Simulation summary

Within r2SCAN-D4//ωB97X-D3(BJ), the gas-phase electron-impact dissociative ionization CuCl(PH₃) + e⁻ → PH₃⁺ + CuCl + 2e⁻ (remark: not checked against measurements) is found to have a thermochemical onset at 0 K of 11.71 eV.
NH₃* + O* → NH₂* + OH* over Mo(110) at an O precoverage of 8.0 per nm² (lateral cell area: 1.12 nm²) was studied in harmonic transition-state theory on RPBE//rev-vdW-DF2, where its 200 °C forward rate constant per site at unit coverages, log10(k/s⁻¹) equals 1.6, its 300 °C forward rate constant per site at unit coverages, log10(k/s⁻¹) equals 3.5, its 400 °C forward rate constant per site at unit coverages, log10(k/s⁻¹) equals 4.8 and its common logarithm of the rate constant of the back reaction in s⁻¹ per site, at 300 °C and unit coverages equals 7.8.
Within rev-vdW-DF2, the reaction CH3N(CH3)CHCHN(CH3)CH3* + O* → CH3N(CH3)CHCN(CH3)CH3* + OH* on Co(0001) (remark: not checked against measurements) is found to have a surface reaction energy ΔE, each adsorbate in its own cell of -0.01 eV.
Within r2SCAN+rVV10, a 2-atom Ir cluster on Si(111), with one H on each top Si atom (lowest form found, including any reaction with the surface) (remark: this method missed its lab check; it reacts with the surface, and a lower structure may well be missing) is found to have an energy gain per atom on clustering of isolated adatoms (positive if clustering is favourable) of 0.68 eV, an E_form per atom (vs. bulk metal) of 1.71 eV and a cluster binding energy per atom with respect to atoms in vacuum (> 0 if bound) of 5.86 eV.
RuSb in Pnma, No. 62 (r2SCAN-relaxed structure, b < a < c) was studied in LAK + Boltzmann transport with a constant mean free path (remark: the same calculation in r2SCAN missed its lab check; a component's sign depends on the scattering that is assumed), where its low-field Hall coefficient R_0 for H ∥ a at T = 295 K equals 2.44 ×10⁻¹⁰ m³/C, its low-field Hall coefficient R_0 for H ∥ b at T = 295 K equals 0.670 ×10⁻¹⁰ m³/C, its low-field ordinary R_H (295 K, H ∥ c) equals 1.71 ×10⁻¹⁰ m³/C and its 295 K ordinary Hall coeff. (low field, avg. over directions, − for electrons, + for holes) equals 1.61 ×10⁻¹⁰ m³/C.
the gas-phase dissociative ionization e⁻ + Rh(acac)(C4H6) → Rh(acac) + 1,3-C4H6⁺ + 2 e⁻ (acac: acetylacetonato, ligand: butadiene) was studied in ωB97M-V//ωB97X-D3(BJ) (remark: not checked against measurements; a ground state's spin is unsure; spin-contaminated), where its thermochemical onset at 0 K equals 11.62 eV.
An O atom (bonded to 3 Al at 1.91 to 2.00 Å and 1 Ti at 2.04 Å; 2.0 Å into the amorphous Al2O3 from the electrode's outer plane) in a stack of metal-insulator-metal stack (amorphous Al₂O₃, TiN(001) electrodes, O excess of 5.2 atoms/nm²) was studied in LAK ΔSCF on r2SCAN geometries (remark: atoms' shifts narrowly missed their lab check; one small model of the interface; the stack has a lower, rebuilt form; the shift's zero is unsure by a few tenths of an eV), where its ΔE_B(O 1s) relative to the a-Al₂O₃ average taken 3–5.5 Å from the metal electrode equals 0.02 eV.
Within transition-state theory on RPBE with r2SCAN+rVV10's prefactor, a single Ir adatom at an A-type step on Ir(111) with Cu in every other edge site (remark: the same calculation in r2SCAN+rVV10 missed its lab check on barriers; the added element's arrangement is assumed) is found to have an on-terrace surface-diffusion hopping rate per path at 25 °C of 1300 s⁻¹, an on-terrace surface-diffusion hopping rate per path at 100 °C of 97000 s⁻¹, an on-terrace surface-diffusion hopping rate per path at 250 °C of 1.4e+07 s⁻¹ and an on-terrace surface-diffusion hopping rate per path at 400 °C of 2.1e+08 s⁻¹.